DFT results

Compound	System	Theory	Remark	EB(Al 2p3/2) − EB(substrate Al 2p3/2) [eV]
amorphous Al2O3 with 7.2 F per nm²	surface Al atom (bonded to F and 4 O, and to I of the adsorbate; 1.9 Å below the adsorbate-free surface's top heavy atom) beside intact adsorbed SiH2I2, coverage 0.90 per nm²	PBEsol ΔSCF on r2SCAN+rVV10 geometries	its lab check passed, but had no case like this; one small patch, and a learned potential made the glass; the surface is metastable, as it has a lower form	0.52
AlN(0001) with 0.75 F per top-layer Al atom	surface Al atom (bonded to 3 N and F; 1.8 Å below the adsorbate-free surface's top heavy atom) beside intact adsorbed CO, adsorption density 1.00 nm⁻²	PBEsol ΔSCF on r2SCAN+rVV10 geometries	its lab check passed, but had no case like this; the slab has an unscreened polarization field; the slab's own field lowers the top's lines by roughly 0.55 eV against the substrate's; a bond of the surface opens	0.99